[Zn(H2O)6]²⁺(aq) + NH2OH(aq) ⇌ [Zn(NH2OH)(H2O)5]²⁺(aq) + H2O, ligand, in any protonation state: hydroxylamine; r2SCAN-D4/SMD//B3LYP-D4 with 12 explicit outer waters (remark: the same calculation in ωB97M-V/SMD missed its lab check; the method's mean absolute error on like measurements is 1.9 log units); log10 of the stability constant at 25 °C 1.6
an O vacancy in amorphous In-Ga-Zn oxide (In:Ga:Zn = 3:2:1), mean over 3 sites with 3 In + 1 Ga around the O site, Fermi level at the conduction band minimum, against ½O2; HSE (remark: a learned potential made the glass; not checked against measurements); E_f (q = +2) 3.40 eV
non-crystalline SiO2 with 4.1 F atoms per square nanometre, etch step (*O)2SiF2 + F(g) → (*O)SiF3 + *O• (F• breaking the Si-O back bond, from the Si side), site with one Si atom initially bonded to two F (1.56, 1.58 Å) and two O (1.60, 1.61 Å), 1.45 nm² surface cell; r2SCAN+rVV10 (remark: not checked against measurements; one patch of a glass that a learned potential made; one site of one small amorphous model; the surface is metastable, as it has a lower form); adsorption energy before reaction (negative if bound) -0.11 eV; product energy with respect to the separated reactants -0.87 eV
amorphous InGaZnO4 with a low mass density of 4.75 g cm⁻³, O atom (bonded to 2 In and 1 Ga; 3.37 Å from the defect) at interstitial H (charge +1; as a hydroxyl; nearest metals In at 2.8 Å, In at 2.8 Å, Ga at 2.8 Å, In at 2.9 Å and Ga at 2.9 Å); HSE06 on r2SCAN geometries (remark: such values missed their lab check; a learned potential made the glass); ¹⁷O C_Q 4.54 MHz
bare Ru(0001), reaction Ru(PhEt)(Et-chd) → Ru(PhEt)* + Et-chd* (Ru(PhEt)(Et-chd) = (1-ethyl-1,4-cyclohexadiene)(ethylbenzene)ruthenium) at a full inhibitor layer of butanal (bound by butanal → C4H7O* + ½ H2; 3.8 per nm²), 1.57 nm² cell; r2SCAN+rVV10 (remark: not checked against measurements; a surface atom is drawn up, over an unknown barrier; from a constrained structure, not a true saddle; its electronic state is in doubt; the inhibitors move aside, over an unknown barrier); transition-state energy relative to the separated reactants 4.60 eV; energy barrier with respect to the adsorbed state 5.52 eV; increase in TS energy caused by the inhibitor, relative to the uninhibited surface, each at its best site 6.71 eV
the reaction Al(CH3)Cl* → AlCl* + CH3* on Mo(110); optB88-vdW//rev-vdW-DF2 (remark: this method puts whole depositions too far uphill; a pose with a barely broken bond is lower); energy change of the surface reaction, each species adsorbed on its own -0.63 eV
the reaction WOF2* → WF2* + O* on W(110); r2SCAN+rVV10//rev-vdW-DF2 (remark: the same calculation in rev-vdW-DF2 missed its lab check; the barrier may be too low, as DFT didn't follow the whole path); activation energy from the adsorbed reactant 0.27 eV; transition-state level on the energy profile, with the gas-phase reactant as zero -4.80 eV
CO adsorbed on Si(100)-(2×1), with one Cl on each dimer atom, coverage 0.85 per nm², intact; r2SCAN+rVV10 (remark: not checked against measurements); energy of adsorption, negative when adsorption is favorable -0.10 eV
amorphous Si3N4 with 4.3 NH2 and 4.3 NH per nm², MoCl5 adsorbed on a full inhibitor layer of 2,2,6,6-tetramethyl-3,5-heptanedione (enol) (bound by Hthd + NH2* → C11H19O2* + NH3; 1.7 per nm²), less one molecule per cell,, 1.16 nm² cell; optB88-vdW//r2SCAN+rVV10 (remark: not checked against measurements; one patch of a glass that a learned potential made; the adsorbed precursor is ionized, so this holds only at about one per cell; the reference layer relaxed to a lower form; the slab has a lower form); E_ads of the molecule (negative = bound) -1.33 eV
amorphous mixed oxide of indium, gallium and zinc in the atomic proportions 1:3:2, O atom (neighbours Ga at 1.85 Å (which has 4 O), Ga at 1.86 Å (4 O), Zn at 2.22 Å (4 O), Zn at 2.24 Å (4 O); 2.52 Å from the defect) at an O vacancy holding one H (charge +1; as H on metal; the missing O was bonded to 1 Ga and 3 Zn; nearest metals Ga at 1.7 Å, Zn at 2.1 Å, Zn at 2.1 Å, Zn at 2.3 Å and Ga at 3.0 Å); r²SCAN (remark: not checked against measurements; a learned potential made the glass; without the cell's charged background, about 0.2 eV higher per unit of positive charge; with the core hole its sign may differ); initial-state oxygen 1s core-electron binding energy minus its mean value in the film without defects 0.63 eV; O 1s binding energy shift without final-state effects, relative to the same atom in the absence of the defect 0.58 eV
AlN, N-vacancy-assisted migration of N-site C, path: the lowest for long-range travel within one plane, charge +2; r²SCAN (remark: a rival form or path lies close; not checked against measurements); activation volume for migration (positive when the barrier increases with pressure) 1.8 Å^3; strain derivative of the migration barrier for biaxial strain in the (001) plane (tensile positive) -39 meV/%; (∂E_m/∂ε)_min over orientations, uniaxial stress along [100], tension positive -34 meV/%; maximum strain derivative of the migration barrier over orientations, uniaxial stress along [100] (tensile strain positive) 11 meV/%
4H-SiC, Er on the C site, 4H phase, Er displaced from the quasi-cubic C site on relaxation, +2 charge state with 1 unpaired spin, 1×10²⁰ defects per cm³, without phonon-electron scattering; PBEsol (partly with r2SCAN force constants) + T-matrix and Boltzmann transport (remark: the same calculation in r2SCAN missed its lab check on dopants that give free carriers; the defect's scattering is probably a little low; leaves out scattering by the defect's spin or reorientation; from a small supercell, whose images affect the defect strongly); κ_L (⊥ c, 300 K) 76.1 W/m·K; lattice thermal conductivity along the c axis at 300 K 82.1 W/m·K
splitting of chemisorbed CH2CHCHCH into adsorbed CHCHCHCH and a hydrogen adatom on Si-terminated MoSi2(112) with the tetragonal structure; r2SCAN+rVV10//rev-vdW-DF2 (remark: not checked against measurements); energy change of the surface reaction, each species adsorbed on its own 0.29 eV
gaseous AlCl3(NCMe), name: (acetonitrile)trichloroaluminium; ωB97M-V without VV10//ωB97X-D3(BJ) (remark: not checked against measurements); static electronic polarizability (α_xx + α_yy + α_zz)/3 14.1 Å^3
splitting of chemisorbed SiI2N(CH3)2 into adsorbed SiIN(CH3)2 and an iodine adatom on Si-terminated NbSi2(10-12); harmonic transition-state theory on optB88-vdW//rev-vdW-DF2 (remark: the same calculation in rev-vdW-DF2 missed its lab check on barriers); log10 k_fwd (s⁻¹) at 200 °C 9.9; log10 k_fwd (s⁻¹) at 300 °C 10.3; log10 k_fwd (s⁻¹) at 400 °C 10.7; log10 of the reverse reaction rate per site in s⁻¹ at unit coverages and 300 °C 4.6
diffusion of the Al self-interstitial along the metastable form of the coincidence interface of NiAl(110) with N-terminated wurtzite AlN(000-1), 8:11 surface unit cells, twist angle 12.4°, in-plane strain in AlN of 3.7% and -2.7%; RPBE (remark: the same calculation in r2SCAN missed its lab check; an idealized interface; the defect's lowest form includes an antisite, and might come apart; a path might leave an antisite behind; the clean interface may be only metastable); diffusion barrier along [1-10] 1.42 eV
amorphous gallium-zinc oxide (1:2 Ga:Zn), O atom (bonded to 4 Zn; 3.15 Å from the defect) at an O vacancy holding two H (charge +2; as one H on metal and a hydroxyl; the missing O was bonded to 2 Ga and 1 Zn; nearest metals Ga at 1.8 Å, Ga at 1.9 Å, Zn at 2.3 Å, Zn at 2.7 Å and Zn at 3.6 Å); HSE06 on r2SCAN geometries (remark: such values missed their lab check; a learned potential made the glass); ¹⁷O C_Q -1.92 MHz
amorphous mixed oxide of indium, gallium and zinc in the atomic proportions 2:1:1, Zn atom (bonded to 4 O; 2.66 Å from the defect) at an O vacancy (charge +2; the missing O was bonded to 3 In and 1 Zn; nearest metals In at 2.2 Å, In at 2.6 Å, Zn at 2.7 Å, In at 2.7 Å and In at 3.3 Å); r²SCAN (remark: not checked against measurements; a learned potential made the glass; includes a lasting rearrangement of the glass; without the cell's charged background, about 0.2 eV higher per unit of positive charge; with the core hole its sign may differ); initial-state zinc 1s core-electron binding energy minus its mean value in the film without defects 0.39 eV; Zn 1s binding energy shift without final-state effects, relative to the same atom in the absence of the defect 0.59 eV
zinc-blende CdS [F-43m], interstitial Ru, in the growth that favours it most, with chemical potentials relative to the elements of 0 eV for Ru; r2SCAN with HSE06 band edges (remark: a lower state may be missing; an unsure finite-size correction; not checked against measurements); formation energy at the VBM for charge state +3 0.65 eV
TaF3(OH)⁻ formation by electron attachment to gas-phase TaF4(OH) with loss of a neutral fluorine atom; ωB97M-V//ωB97X-D3(BJ) (remark: not checked against measurements); thermodynamic threshold (T = 0 K) 4.44 eV
decomposition CH3NH* → CH2NH* + H* over Si-terminated IrSi(011), indexed with b < a < c; harmonic transition-state theory on optB88-vdW//rev-vdW-DF2 (remark: the same calculation in rev-vdW-DF2 missed its lab check on barriers); log10 k_fwd (s⁻¹) at 200 °C 3.9; log10 k_fwd (s⁻¹) at 300 °C 5.3; log10 k_fwd (s⁻¹) at 400 °C 6.2; log10 of the reverse reaction rate per site in s⁻¹ at unit coverages and 300 °C 10.9
Ge–N bond breaking by HF(aq) aided by H3O⁺(aq) at an oxidized germanium nitride surface (cluster model: Ge(OH)3-NH2), microsolvated by 3 additional H2O, c(preassociated etchant) = 1 mol/L, associative path; r2SCAN-D4/SMD//B3LYP-D4 (remark: this method missed its lab check; the change with temperature is unreliable); log10 of the Eyring rate constant per bond (s⁻¹) at 80 °C and 1 M preassociated etchant 4.4
Cu2O(100) with 5.6 bridging OH per nm² (a model of copper's native oxide), reaction [C5H7O2]* + Ru(tmm)(CO)3 → [C5H7O2]Ru(tmm)(CO)2* + CO (Ru(tmm)(CO)3 = tricarbonyl(trimethylenemethane)ruthenium) at a full inhibitor layer of acetylacetone (enol) (bound by Hacac + OH* → C5H7O2* + H2O; 2.8 per nm²), 1.43 nm² cell; r2SCAN+rVV10 (remark: not checked against measurements; an unconfirmed saddle); transition-state energy relative to the separated reactants 1.77 eV; energy barrier with respect to the adsorbed state 2.19 eV
Ir [#225], fully relaxed (111)[11-2] shear deformation; r²SCAN (remark: not checked against measurements; in r2SCAN an instability sets in before the peak); engineering shear strain γ_m corresponding to the stress maximum 15 %
gas-phase dissociative ionization e⁻ + Cu(nacnac)(CO) → Cu(CO)⁺ + nacnac + 2 e⁻, nacnac: N,N'-dimethyl-2,4-pentanediiminato; ωB97M-V//ωB97X-D3(BJ) (remark: not checked against measurements); thermodynamic threshold (T = 0 K) 10.83 eV
Ru substituting for Al at the Σ5 (310)[001] symmetric tilt grain boundary in CsCl-type IrAl, one solute atom per 0.85 nm²; GGA-PBEsol (remark: not checked against measurements); energy change on moving the solute from a substitutional site in bulk IrAl to the most stable segregation site -1.37 eV
rutile polymorph of TiO2, (100) film strained 25% of the way to the lattice of WO2, space group Pnnm, the ideal rutile cell's axes; r2SCAN+rVV10 (remark: not checked against measurements; undoped rutile TiO2 comes out much too soft); formal-charge ionic polarization 0.0 μC/cm2
Y3Al5O12 garnet, Si on the Y site; HSE (remark: the host's gap may be too narrow; this method missed its lab check); (-/+) transition level above the valence band 4.65 eV; (-/+) transition level below the conduction band 1.65 eV
amorphous HfO2 with 6.7 OH/nm², reaction [C4H12NSi]* + Ru(tmm)(CO)3 → [C4H12NSi]Ru(tmm)(CO)2* + CO (Ru(tmm)(CO)3 = tricarbonyl(trimethylenemethane)ruthenium) at a full inhibitor layer of bis(dimethylamino)dimethylsilane (bound by SiMe2(NMe2)2 + H* → SiC4H12N* + C2H7N; 1.7 per nm²), less one molecule per cell,, 1.19 nm² surface unit cell; ωB97M-V//r2SCAN+rVV10 (remark: not checked against measurements; one patch of a glass that a learned potential made); reaction energy to the adsorbed products, relative to the separated reactants 0.19 eV; reaction energy between isolated reactants and isolated products 0.65 eV
O interstitial near the amorphous HfO2/amorphous InGaZnO4 interface, 0.5 Å into the amorphous HfO2 from interface 1, bonded to 1 O + 1 Zn at charge +2, bonded to 1 Hf + 1 In + 1 Zn at charge -2; HSE (remark: one site in one model; a metastable level; includes a wider rearrangement of the stack; the defect moves or rebonds away from this site; not converged with the cell's size; its depth differs with its charge; this method missed its lab check; includes rebonding); vertical CTL (-1 → -2) referenced to the VBM of a-InGaZnO4 3.73 eV; lattice relaxation energy following the vertical -1 → -2 transition 2.46 eV; ΔQ between the relaxed geometries of charge states -1 and -2 24.4 amu^½ Å
gas-phase ion-pair formation e⁻ + Ru(CO)4(PMe3) → Ru(CO)4⁻ + PMe3⁺ + e⁻; PBE0-D3(BJ)//ωB97X-D3(BJ) (remark: not checked against measurements); thermodynamic threshold (T = 0 K) 7.67 eV
rock salt Al0.83Sc0.17N with Ga on 33.3% of the cation sites, stress-free, one quasi-random Al24Ga16Sc8N48 cell; r2SCAN+rVV10; V/N_cation 18.30 Å^3